Simulation summary

According to DFT (r2SCAN), dissolved Ge in W2C (space group P-31m) (rich limits set by the pure elements or spontaneous vacancies, ignoring other compounds) (remark: this method missed its lab check) has an activation energy for W-vacancy-mediated diffusion at equilibrium under W-rich conditions, referenced to the most stable site of 3.20 eV and a Q (V_W mechanism, equilibrium, C-rich, from the most stable site) of 3.16 eV.
At the RPBE on r2SCAN geometries level, Zr impurity in WC (space group P-6m2) (chemical potentials bounded by the elemental phases or spontaneous vacancy formation, competing compounds not considered) (remark: the same calculation in r2SCAN missed its lab check; may not be converged with the cell's size; this route is in doubt) shows an activation energy for W-vacancy-mediated diffusion at equilibrium under W-rich conditions, referenced to the most stable site of 9.21 eV and a Q (V_W mechanism, equilibrium, C-rich, from the most stable site) of 8.81 eV.
At the optB86b-vdW on r2SCAN geometries level, Sc impurity in WSi2 (space group I4/mmm) (chemical potentials bounded by the elemental phases or spontaneous vacancy formation, competing compounds not considered) (remark: the same calculation in r2SCAN missed its lab check; may not be converged with the cell's size; this route is in doubt) shows an activation energy for W-vacancy-mediated diffusion at equilibrium under W-rich conditions, referenced to the most stable site of 9.31 eV and a Q (V_W mechanism, equilibrium, Si-rich, from the most stable site) of 8.31 eV.